[PET-OMat-S (machine-learned potential)] CSnPb2 (Pmn21, No. 31): volume = 28.7 Å³/atom
[PBEsol] WMoC (Pca21, No. 29), (100) slab, 9.0 Å thin film: density of states within about 0.2 eV of the Fermi level = 0.619 states/eV per atom
[LDA] Co5Pt7 (Cm, No. 8), Ir-for-Co substitution (Ir_Co) (site 4 of 5), substitution level 1/15: density of states within about 0.4 eV of the Fermi level = 1.236 states/eV per atom, spin polarisation near the Fermi level = -34.68 %, net spin moment of the cell = 30.97 μB, largest spin moment on one atom = 1.834 μB
[HSE06] In2Ga3P2Sb3 (Cm, No. 8): energy of formation = -0.27 eV/atom
[r2SCAN+D3(BJ)] Nb2Mo2S3Se5 (Cm), sheet, 2 layers (remark: doubtful: the gap is so narrow that the bands may be crossed or inverted): calculated smallest direct gap = 0.166 eV
[PET-OMAD-S (machine-learned potential)] TiNbSi4 (C2/m, No. 12): bulk modulus = 144 GPa
[HSE06] YSeF (P63/mmc, No. 194): calculated smallest direct gap = 3.599 eV
[HSE06] CsRbAuP (Amm2, No. 38), neutral vacant Au site (Va_Au), 32-atom host supercell: calculated widest gap near the Fermi level = 0.836 eV, calculated gap between filled and empty levels = 0.085 eV, net spin moment of the cell = 1 μB, largest spin moment on one atom = 0.360 μB